* Pt6TlGa5 [P-62m], (11-20) surface, slab: large: RPBE energy of hydrogen adsorption with the revised Perdew–Burke–Ernzerhof (RPBE) functional -0.26 eV, energy of sulfur adsorption with the revised Perdew–Burke–Ernzerhof (RPBE) functional 0.15 eV, RPBE adsorption energy difference E_ads(H) − E_ads(S) -0.41 eV
* Nd4Si2O7Te2S [I41/amd]: r2SCAN meta-GGA bulk modulus B0 104 GPa
* Li2WO4·H2O [P21]: r2SCAN meta-GGA stabilization energy due to electron self-trapping 1.29 eV, self-trapped electron level depth 2.80 eV, depth of the self-trapped electron level on W 2.80 eV
* HfNi6Pt4ZnAl8 [I4/mmm]: DFT (PBEsol) density 10.15 g cm⁻³, formation energy with respect to competing phases 41 meV atom⁻¹, density of states at the Fermi energy 0.40 per eV per atom
* LiY(CN2)2 [Pbcn]: r2SCAN+rVV10 bulk modulus B0 50 GPa
* Al2SeS [R3m]: HSEsol E_form -0.90 eV per atom
* Cs2Mg3S4 [Ibam]: r2SCAN+rVV10 volume 27.5 Å³/atom
* ordered Hf0.5Zr0.5NiGe [P-4m2]: the study of doping limits (r2SCAN, against HSE06's band edges) lowest Fermi level attainable by p-type doping, referenced to the VBM -0.44 eV, E_CBM − E_pin for n-type doping -0.97 eV